Simulation summary

r²SCAN run on hexagonal ScPt₂Zn₃ in No. 191 finished: avg. Bader charge (Sc) = 1.67 e, avg. Bader charge (Pt) = -1.17 e, avg. Bader charge (Zn) = 0.22 e
r²SCAN run on Ba2Ta15O32 in R-3 finished: avg. Bader charge (Ba) = 1.70 e, avg. Bader charge (Ta) = 2.51 e, avg. Bader charge (O) = -1.28 e
r²SCAN run on triclinic CuAu₄Zn₇ in No. 2 finished: avg. Bader charge (Cu) = -0.04 e, avg. Bader charge (Au) = -0.67 e, avg. Bader charge (Zn) = 0.39 e
r²SCAN run on hexagonal ThAuSi in No. 187 finished: avg. Bader charge (Th) = 1.92 e, avg. Bader charge (Au) = -1.68 e, avg. Bader charge (Si) = -0.24 e
r2SCAN+U run on orthorhombic SrCuF₄ in No. 36 finished: avg. Bader charge (Sr) = 1.75 e, avg. Bader charge (Cu) = 1.44 e, avg. Bader charge (F) = -0.80 e
r²SCAN run on rhombohedral RbPt₂S₃ in No. 166 finished: avg. Bader charge (Rb) = 0.84 e, avg. Bader charge (Pt) = 0.27 e, avg. Bader charge (S) = -0.46 e
r2SCAN+rVV10 run on Rb5ICl4 in C2/m finished: avg. Bader charge (Rb) = 0.85 e, avg. Bader charge (I) = -0.80 e, avg. Bader charge (Cl) = -0.86 e
r²SCAN run on orthorhombic Sr₂Zn₃Ga in No. 69 finished: avg. Bader charge (Sr) = 1.36 e, avg. Bader charge (Zn) = -0.60 e, avg. Bader charge (Ga) = -0.91 e
r2SCAN+rVV10 run on tetragonal Rb₃Sn₂I₅Cl₂ in No. 139 finished: avg. Bader charge (Rb) = 0.88 e, avg. Bader charge (Sn) = 1.05 e, avg. Bader charge (I) = -0.64 e, avg. Bader charge (Cl) = -0.77 e
r2SCAN+rVV10 run on Pr3CBr5 in P-1 finished: avg. Bader charge (Pr) = 1.72 e, avg. Bader charge (C) = -1.45 e, avg. Bader charge (Br) = -0.74 e
r2SCAN+rVV10 run on orthorhombic RbAgH₂Br₄ in No. 23 finished: avg. Bader charge (Rb) = 0.85 e, avg. Bader charge (Ag) = 0.49 e, avg. Bader charge (H) = 0.29 e, avg. Bader charge (Br) = -0.48 e
r²SCAN run on cubic VCoRhGa in No. 216 finished: avg. Bader charge (V) = 1.15 e, avg. Bader charge (Co) = -0.21 e, avg. Bader charge (Rh) = -1.18 e, avg. Bader charge (Ga) = 0.24 e
r2SCAN+rVV10 run on monoclinic CH₆N₅NaO₃ in No. 15 finished: avg. Bader charge (Na) = 0.89 e, avg. Bader charge (C) = 1.56 e, avg. Bader charge (O) = -1.08 e, avg. Bader charge (N) = -0.52 e, avg. Bader charge (H) = 0.57 e
r²SCAN run on monoclinic Ag₂Au₂Zn₅ in No. 12 finished: avg. Bader charge (Ag) = -0.02 e, avg. Bader charge (Au) = -0.61 e, avg. Bader charge (Zn) = 0.25 e
r²SCAN run on triclinic MoGaAl in No. 1 finished: avg. Bader charge (Mo) = -0.75 e, avg. Bader charge (Ga) = -0.50 e, avg. Bader charge (Al) = 1.25 e
r2SCAN+rVV10 run on triclinic C₁₆H₂₆Cl₂CoN₂O₂ in No. 2 finished: avg. Bader charge (N) = -1.22 e, avg. Bader charge (H) = 0.14 e, avg. Bader charge (Co) = 1.32 e, avg. Bader charge (C) = 0.08 e, avg. Bader charge (O) = -1.18 e, avg. Bader charge (Cl) = -0.73 e
r²SCAN run on trigonal CoRh₂ in No. 164 finished: avg. Bader charge (Co) = 0.16 e, avg. Bader charge (Rh) = -0.08 e
r²SCAN run on monoclinic Rh₄Sn₃Si in No. 6 finished: avg. Bader charge (Rh) = -0.70 e, avg. Bader charge (Sn) = 0.69 e, avg. Bader charge (Si) = 0.72 e
r²SCAN run on orthorhombic Ba₂ReO₃N in No. 63 finished: avg. Bader charge (Ba) = 1.52 e, avg. Bader charge (Re) = 2.22 e, avg. Bader charge (O) = -1.33 e, avg. Bader charge (N) = -1.29 e
r²SCAN run on tetragonal TiVPt₂ in No. 123 finished: avg. Bader charge (Ti) = 1.39 e, avg. Bader charge (V) = 1.15 e, avg. Bader charge (Pt) = -1.27 e
r²SCAN run on orthorhombic Tb₃Cu₄Ge₄ in No. 71 finished: avg. Bader charge (Tb) = 1.55 e, avg. Bader charge (Cu) = -0.23 e, avg. Bader charge (Ge) = -0.93 e
r2SCAN+rVV10 run on Sr2AuP2 in C2/m finished: avg. Bader charge (Sr) = 1.42 e, avg. Bader charge (Au) = -0.65 e, avg. Bader charge (P) = -1.10 e
r²SCAN run on monoclinic SrCaPd in No. 14 finished: avg. Bader charge (Sr) = 1.17 e, avg. Bader charge (Ca) = 1.03 e, avg. Bader charge (Pd) = -2.20 e
r²SCAN run on Y6CuAl5 in Cmmm finished: avg. Bader charge (Y) = 1.39 e, avg. Bader charge (Cu) = -1.23 e, avg. Bader charge (Al) = -1.42 e